First-principles data

With r2SCAN, we obtain for an O atom (bonded to 1 In, 1 Ga and 1 Zn; 3.19 Å from the defect) at interstitial H (charge -1; as a hydroxyl; nearest metals Zn at 2.5 Å, Ga at 2.6 Å, Zn at 2.6 Å, Ga at 2.8 Å and In at 2.8 Å) in a-InGaZnO4 model prepared by cooling at 270 K/ps (remark: such values missed their lab check; a learned potential made the glass; it may ionize in a larger cell; metals trap two of the electrons, and in HSE06 such forms are almost never as stable as charge +1) a ¹⁷O quadrupole coupling C_Q (eQV_zz/h) of 4.61 MHz and an asymmetry parameter of the nuclear quadrupole interaction of 0.82.
With r2SCAN+rVV10//rev-vdW-DF2, we obtain for the reaction CH3C(O)CHC(CH2)O* + O* → CH2C(O)CHC(CH2)O* + OH* on Ru(0001) (remark: the same calculation in rev-vdW-DF2 missed its lab check; the barrier may be too low, as DFT didn't follow the whole path) a ΔE‡ from the separately adsorbed reactants of 1.38 eV.
With BEEF-vdW on rescaled rev-vdW-DF2 geometries, we obtain for Mn substituting for one Al atom in the first layer of the Al(111) surface (remark: the same calculation in rev-vdW-DF2 missed its lab check on pure metals) a substitutional incorporation energy of an isolated Mn atom, with the displaced Al placed in solid Al of -3.54 eV and an E_seg (vs. equivalent site 4.7 Å deep, negative when this site is preferred) of 0.31 eV.
Calculations on the (H_{i} + H_{i}) complex in monoclinic hafnium dioxide (total spin moment of 1 μB in the -1 charge state and 0 μB in the -2 charge state, with a metastable structure in the -1 charge state) with HSE06 + one-dimensional multiphonon theory (remark: one charge is never the lowest (negative U); it has rearranged away from the named sites; the pair isn't bound at some charges; the carrier changes its orbital on the way; depends on where the coupling is taken; such values missed their lab check badly, and real capture can be far faster) yield an electron capture cross section by direct multiphonon emission at 300 K for the defect in charge state -1 of 6.7e-21 cm², an electron capture cross section by direct multiphonon emission at 150 K for the defect in charge state -1 of 4.4e-22 cm², an electron capture cross section by direct multiphonon emission at 450 K for the defect in charge state -1 of 3.2e-20 cm², an electron capture coefficient Cn at 300 K by direct multiphonon capture, initial charge state -1 of 6.3e-14 cm³/s and a local Arrhenius activation energy of the electron-capture cross-section σn at about 300 K, trap charge -1 before capture of 0.10 eV.
Calculations on orthorhombic InPtSr [Pnma] (at the r2SCAN equilibrium geometry, lattice constants ordered b < a < c) with HSE06 yield a (ρ₀λ)_a, constant mean free path of 22.5 ×10⁻¹⁶ Ω m², a product of bulk resistivity and electron mean free path for current along b, with constant mean free path of 12.4 ×10⁻¹⁶ Ω m², a (ρ₀λ)_c, constant mean free path of 29.0 ×10⁻¹⁶ Ω m² and a ratio λ/⟨σ⟩ of mean free path to direction-averaged conductivity (constant λ) of 18.8 ×10⁻¹⁶ Ω m².
Calculations on NH2⁻ formation from gaseous Ta(NH2)3 by electron-induced ion-pair dissociation, leaving Ta(NH2)2⁺ with r2SCAN-D4//ωB97X-D3(BJ) (remark: not checked against measurements; a ground state's spin is unsure) yield a thermodynamic threshold (T = 0 K) of 9.83 eV.
With RPBE//r2SCAN+rVV10, we obtain for the removal of one surface atom as H2O(g) on rearranged OH-terminated amorphous Ta2O5 after adsorption of 1.6 HF/nm² (simulation cell with a 1.27 nm² cross-section parallel to the surface) (remark: not checked against measurements; an upper bound; one patch of a glass that a learned potential made) an energy required for removal at the least strongly held site found, any ligands being taken from the surface of 0.52 eV.
With DD-r2SCAN, we obtain for the Ag_{Zr} defect in monoclinic zirconium oxide (most favourable atomic arrangement for each defect charge) (remark: not checked against measurements) a minimum eigenvalue of the elastic dipole tensor P(q = -3), electron chemical potential at the VBM (positive for a defect that expands the host) of 7.5 eV, an intermediate principal component of the defect elastic dipole in charge state -3, Fermi energy at the valence-band maximum, positive for a defect that expands the host of 14.9 eV and a largest principal value of the elastic dipole tensor in charge state -3 with the Fermi level at the VBM (positive for lattice expansion) of 24.0 eV.
With CCSD(T)//ωB97X-D3(BJ), we obtain for the gas-phase dissociation SiH2(vinyl) → SiH2 + C2H3 (remark: not checked against measurements) a ΔE_diss(0 K) of 3.16 eV.
Calculations on the 84 O atoms in non-crystalline In-Zn oxide of metal composition In:Zn = 1:2 (pristine, quenched model 1) with r2SCAN (remark: not checked against measurements; a learned potential made the glass) yield an initial-state ΔBE(O 1s), avg. of the 5 atoms bonded to 2 In + 1 Zn vs. avg. of all O of -0.35 eV, an initial-state ΔBE(O 1s), avg. of the 22 atoms bonded to 2 In + 2 Zn vs. avg. of all O of -0.03 eV, an initial-state ΔBE(O 1s), avg. of the 10 atoms bonded to 3 In + 1 Zn vs. avg. of all O of -0.01 eV, an initial-state ΔBE(O 1s), avg. of the 4 atoms bonded to 1 In + 2 Zn vs. avg. of all O of -0.37 eV, an initial-state ΔBE(O 1s), avg. of the 32 atoms bonded to 1 In + 3 Zn vs. avg. of all O of 0.06 eV and an average initial-state chemical shift in O 1s binding energy for the 7 sites that are 4-fold coordinated by zinc, referenced to the mean over all oxygen sites of 0.19 eV.
Calculations on H/Si0.5Ge0.5(100)-(2×1) with two H per dimer, one on each atom with PBEsol ΔSCF on r2SCAN+rVV10 geometries (remark: one random arrangement of the alloy; a 3p hole stands in for the 3d one) yield a germanium 3d5/2 ionisation energy (interior line, approx. 4 Å below the surface, relative to vacuum, calibrated against a single measured line) of 33.69 eV.
Calculations on a Si dangling bond (backed by two Si and one O) near the interface of SiO2 on Si(001) (model 3) (0.7 Å into the Si from interface 2, total charge 0, reaction: Si• + H2 → Si-H + H) with r2SCAN (remark: one path at one site in one model; the released atom ends up bonded, not free; only H's modes are counted; the same calculation in HSE06 missed its lab check) yield a change in forward barrier height due to zero-point energy, for hydrogen of -0.129 eV, a ZPE correction to the forward barrier (D) of -0.091 eV, a ΔZPE of the reverse barrier with hydrogen of -0.141 eV, a ZPE correction to the reverse activation energy (D) of -0.100 eV, a reaction ZPE change, products minus reactants, with ¹H of 0.013 eV and a ΔZPE of reaction for D of 0.009 eV.
With BEEF-vdW on rescaled rev-vdW-DF2 geometries, we obtain for Zn substituting for one Ni atom at a depth of 5.0 Å in Ni/Si-terminated NiSi(010) (unit cell with b < a < c) (remark: the same calculation in rev-vdW-DF2 missed its lab check on pure metals) an incorporation energy of Zn in place of Ni with respect to crystalline Zn and ferromagnetic crystalline Ni of 2.07 eV.
With binary-encounter-Bethe (BEB) theory on Hartree-Fock orbitals with an ωB97M-V threshold, we obtain for gaseous WOF4(NHMe2) (name: (dimethylamine)tetrafluorooxotungsten) (remark: not checked against measurements; Hartree-Fock's electronic state may differ from DFT's) a 12 eV total electron ionisation (EI) cross-section of 0.0706 Å², a 15 eV total electron ionisation (EI) cross-section of 0.334 Å², a 20 eV total electron ionisation (EI) cross-section of 2.19 Å², a 30 eV total electron ionisation (EI) cross-section of 7.10 Å², a 50 eV total electron ionisation (EI) cross-section of 12.3 Å² and a 70 eV total electron ionisation (EI) cross-section of 14.3 Å².
With r2SCAN on r2SCAN+rVV10 geometries, we obtain for substitutional La_Hf defect at the (010) 180° domain wall of Pca2_1 Hf0.5Zr0.5O2 (with tetragonal displacements inverted across the wall and no slip of the polar layers, giving local Pbca order, alternating cation planes normal to c, charge state -1, defect occupying (0, 0, 0) in reduced coordinates of the nonpolar parent, 53 Å² of wall per defect, wall motion taking oxygen across the cation plane) (remark: not checked against measurements; uncorrected for its images' field, which can attract the wall) an Eb (wall step through the defect, easier direction) of 0.808 eV, a barrier to the wall stepping through the defect in the less favorable direction of 0.890 eV, an overall activation energy for the domain wall to cross the defect, easier direction of 0.878 eV and an overall barrier to wall passage through the defect, higher-barrier direction of 0.958 eV.
With CCSD(T)//ωB97X-D3(BJ), we obtain for the gas-phase electron-impact dissociative ionization Au(OH) + e⁻ → Au⁺ + OH + 2e⁻ (remark: not checked against measurements) a thermodynamic threshold (T = 0 K) of 11.53 eV.
With B2GP-PLYP-D3(BJ)//ωB97X-D3(BJ), we obtain for the gas-phase dissociative electron attachment e⁻ + ZrCl3(OiPr) → ZrCl3 + OiPr⁻ (remark: not checked against measurements) a thermodynamic threshold (T = 0 K) of 3.48 eV.
Calculations on the Σ29 [11-2](423) STGB in FCC Ag with r2SCAN (remark: not checked against measurements) yield a separation work of 1.54 J/m².
Calculations on interstitial C at the Σ23 (5 -14 3)/(-5 -13 6) asymmetric GB of bcc Mo, θ = 40.5° (site ranked 78 of 82 by stability with a machine-learned interatomic potential (1 = most stable), 0.66 solute atoms/nm²) with r2SCAN yield a shortest C-Mo contact of 1.96 angstrom, a Bader charge of the C solute of -1.56 e and a Voronoi volume of the C solute of 9.3 Å3.
With RPBE on rescaled r2SCAN geometries, we obtain for a substrate-free layer, 1.21 nm thick, parallel to the (110) plane of cubic metallic rhodium (Rh) [Fm-3m] (9 atomic layers thick, top surface covered by an ordered chlorine overlayer at 9.8 atoms nm⁻², T = 300 K, current ∥ [001]) (remark: not checked against measurements; functionals differ widely on its moments; the adsorbed atoms are so close that they probably repel and overlap) a ballistic electrical conductance per unit width with a rigid -0.2 eV shift of the Fermi level of 17.8 G₀/nm, a ballistic electrical conductance per unit width with a rigid -0.1 eV shift of the Fermi level of 18.3 G₀/nm, a ballistic electrical conductance per unit width with a rigid +0.1 eV shift of the Fermi level of 20.8 G₀/nm and a ballistic electrical conductance per unit width with a rigid +0.2 eV shift of the Fermi level of 22.0 G₀/nm.
Calculations on Hf(OH)⁺ formation from gaseous HfCl(OH)⁺ by neutral loss of Cl with ωB97M-V//ωB97X-D3(BJ) (remark: not checked against measurements; spin-contaminated) yield a dissociation energy (T = 0 K) of 4.44 eV.
Calculations on the band of the bend of NH bonded to three Al (the higher in wavenumber of 2 such; 2 modes per cell) at the reacting site before the step N-H* + HfCl4 → N-HfCl3* + HCl on AlN(10-10), with one NH2 on each top Al and one H on each top N (0.9 nm² cell) with rev-vdW-DF2 (remark: not checked against measurements) yield an IR band intensity per simulation cell (electric field along the surface normal) of 0.1 km/mol.
Calculations on perovskite-type SrTiO3 in which indium replaces 1 of the titanium atoms and fluorine replaces 1 of the oxygen atoms in 8 formula units (lowest-energy configuration found, zero stress, space group P1, pseudocubic axes with a ≤ b ≤ c) with PBEsol (remark: not checked against measurements; the cell is polar, so this may be a frozen ferroelectric's response; omits the quantum motion that keeps real SrTiO3 non-polar; includes local shifts around the defects) yield an ionic polarisation (point-charge model, formal valences) of 15.2 μC cm⁻².
With HSE06-D3//r2SCAN+rVV10, we obtain for HF adsorbate on Cl-modified α-cristobalite SiO2(101) (Cl: 4.9 nm⁻²) (not dissociated, surface concentration 0.61E14 cm-2) (remark: not checked against measurements) an adsorption energy E_ads (negative = exothermic) of -0.18 eV.
Calculations on Ta(CH3O)5 adsorbed on Al-terminated Al3Ta(110) precovered with 7.5 CH3 per nm² (1.86 nm² cell) with optB88-vdW//rev-vdW-DF2 (remark: the same calculation in rev-vdW-DF2 missed its lab check on clean surfaces) yield an E_ads (negative if bound) of -0.84 eV.
With r2SCAN, we obtain for a Zn atom (bonded to 4 O; 3.93 Å from the defect) at an O vacancy holding two H (charge +2; as one H on metal and a hydroxyl; the missing O was bonded to 4 Zn; nearest metals Zn at 2.1 Å, Zn at 2.2 Å, Zn at 2.3 Å, Zn at 2.8 Å and Zn at 3.7 Å) in non-crystalline Ga-Zn oxide of metal composition Ga:Zn = 1:5 (remark: such values missed their lab check; a learned potential made the glass) a nuclear quadrupole coupling constant C_Q of ⁶⁷Zn of 30.5 MHz and an asymmetry parameter of the nuclear quadrupole interaction of 0.25.
With PBEsol ΔSCF on r2SCAN+rVV10 geometries, we obtain for a surface Ru atom (bonded to H, 6 Al and 4 Ru; level with the adsorbate-free surface's top heavy atom; one of 2 alike) beside intact adsorbed Al(NMe2)3 on clean RuAl(110) slab (surface coverage 1.00 nm⁻²) (remark: its lab check passed, but had no case like this) a Ru 3d5/2 binding energy shift relative to the substrate peak of -0.06 eV.
With r2SCAN, we obtain for the Au_{Si} defect in 4H-carborundum [P6_3mc] (h configuration on the Si sublattice, M(q = 0) = 3 μ_B, M(q = -1) = 2 μ_B) (remark: this method missed its lab check) a (0/-1) level relative to the valence band maximum of 1.25 eV and a (0/-1) level's depth below the conduction band minimum of 1.36 eV.
Calculations on the gas-phase dissociation MoCpCl⁻ → MoCp + Cl⁻ with ωB97M-V//ωB97X-D3(BJ) (remark: not checked against measurements) yield a dissociation energy (T = 0 K) of 2.64 eV.
With r2SCAN+rVV10, we obtain for a shorted capacitor of tetragonal (P4mm) PbZr0.5Ti0.5O3 (001) between MoO2-ended SrMoO3(001) electrodes (17 cation planes thick, ending in PbO, ordered alloy, cubic perovskite SrMoO3 strained to fit the film, abrupt single-domain model) (remark: not checked against measurements; carriers spilled into the film in r2SCAN+rVV10, so barriers and fields reflect a pinned band edge, not the interface) an OOP polarization at E = 0 for the atomic configuration at the center of the film of 76.5 μC cm⁻².
Calculations on an O atom (bonded to 4 In; 3.37 Å from the defect) at an O vacancy (charge +2; the missing O was bonded to 3 In; nearest metals In at 2.2 Å, In at 2.4 Å, In at 2.6 Å, In at 3.2 Å and In at 3.6 Å) in glassy In2O3 with LAK on r2SCAN geometries (remark: such values missed their lab check; a learned potential made the glass) yield a ¹⁷O quadrupole coupling C_Q (eQV_zz/h) of -1.50 MHz.
Calculations on the Ti(C2H5)Br3* → Ti(C2H4)Br3* + H* step on the Al-terminated γ-TiAl(110) slab with harmonic transition-state theory on optB88-vdW//rev-vdW-DF2 (remark: the same calculation in rev-vdW-DF2 missed its lab check on barriers; further bonds break past the saddle) yield a log10 of the forward rate constant in s⁻¹ at 200 °C of 3.9, a log10 of the forward rate constant in s⁻¹ at 300 °C of 5.5, a log10 of the forward rate constant in s⁻¹ at 400 °C of 6.7 and a log10 of the backward rate constant in site⁻¹ s⁻¹ at 300 °C and unit coverages of 5.5.